DFT results

Crystal & Symmetry & System & Functional & Remark & Result \\
\hline
4H-silicon carbide & - & Mg$_{\mathrm{Si}}$ defect, quasi-cubic Si site, spin moment 2 μB in charge state 0 and 1 μB in charge state -1 & DFT-r2SCAN & such values missed their lab check & relaxation energy in charge state 0, from the equilibrium geometry of charge state -1 0.20 eV; mean number of phonons emitted (Huang–Rhys factor) on relaxing in charge state 0 from the charge -1 geometry 2.9; effective phonon frequency ħΩ for charge state 0 in the 0/-1 configuration coordinate diagram 49 meV; relaxation energy in charge state -1, from the equilibrium geometry of charge state 0 0.21 eV; mean number of phonons emitted (Huang–Rhys factor) on relaxing in charge state -1 from the charge 0 geometry 2.9; effective phonon frequency ħΩ for charge state -1 in the 0/-1 configuration coordinate diagram 59 meV \\
alpha-quartz silica & P3$_{2}$21 & Fe$_{\mathrm{Si}}$ defect, spin state with total moment 4 μB for defect charge 0 and 5 μB for defect charge -1, metastable form of the defect at charge -1 & DFT-r2SCAN & such values missed their lab check & relaxation energy in charge state 0, from the equilibrium geometry of charge state -1 1.09 eV; mean number of phonons emitted (Huang–Rhys factor) on relaxing in charge state 0 from the charge -1 geometry 29; effective phonon frequency ħΩ for charge state 0 in the 0/-1 configuration coordinate diagram 29 meV; relaxation energy in charge state -1, from the equilibrium geometry of charge state 0 1.26 eV; mean number of phonons emitted (Huang–Rhys factor) on relaxing in charge state -1 from the charge 0 geometry 32; effective phonon frequency ħΩ for charge state -1 in the 0/-1 configuration coordinate diagram 32 meV \\
β-Si3N4 & P63/m & Rh on Si's site, net spin 1 μB at charge 0 and 2 μB at charge -1 & DFT-HSE06 & such values missed their lab check & relaxation energy in charge state 0, from the equilibrium geometry of charge state -1 0.70 eV; mean number of phonons emitted (Huang–Rhys factor) on relaxing in charge state 0 from the charge -1 geometry 12; effective phonon frequency ħΩ for charge state 0 in the 0/-1 configuration coordinate diagram 47 meV; relaxation energy in charge state -1, from the equilibrium geometry of charge state 0 0.73 eV; mean number of phonons emitted (Huang–Rhys factor) on relaxing in charge state -1 from the charge 0 geometry 13; effective phonon frequency ħΩ for charge state -1 in the 0/-1 configuration coordinate diagram 47 meV \\
monoclinic hafnium oxide & - & Ru$_{\mathrm{i}}$ defect, spin state with total moment 0 μB for defect charge 0 and 1 μB for defect charge -1, metastable form of the defect at charge 0 & DFT-r2SCAN & a lower electronic state was found; one charge is never the lowest (negative U); from an extrapolated curve; such values missed their lab check & relaxation energy in charge state -1, from the equilibrium geometry of charge state 0 1.45 eV; mean number of phonons emitted (Huang–Rhys factor) on relaxing in charge state -1 from the charge 0 geometry 53 \\